Calculated properties

With hybrid DFT (HSE06), we obtain for CdIn4Sb4Se [R3m] a theoretical direct gap Eg^dir of 0.32 eV and a theoretical Eg (with SOC) of 0.06 eV.
With hybrid DFT (HSE06), we obtain for Nd3AgSiS7 [P6_3] (remark: 4f levels left out) a theoretical direct gap Eg^dir of 2.78 eV and a theoretical Eg (with SOC) of 2.58 eV.